First-principles data

PET-MAD-S 1.6 (machine-learned potential) predicts that Nb4CN2 [I-4m2, no. 119] has a bulk modulus of 238 GPa.